DFT results

Bi₂CoLu₆ (P-62m) / PBEsol / crystallographic density D_x: 11.38 g/cc / formation energy ΔE_cp relative to the most competing phases: 6 meV atom⁻¹ / total density of states (TDOS) at E_F: 1.09 per eV per atom
Tb3P2Se (P-3m1) / r²SCAN with the coupling to phonons / r2SCAN electronic specific heat coefficient γ, including any spin-orbit correction: 3.35 mJ/(mol K²)
CoMg₂Zn₃(12-32) (R-3m) / r2SCAN / surface formation energy: 1.36 J m⁻²
1T-zirconium diselenide (P-3m1), temperature: 900, bands: hse06, carriers: electrons, doping: 19 / strained cells' stresses (r²SCAN+rVV10) / input longitudinal modulus for the AMSET calculation: 66 GPa